Simulation summary

With r2SCAN+rVV10, we obtain for Pb₂VO₄ [I4/mmm, no. 139] a net spin moment of 0.14 μB/atom.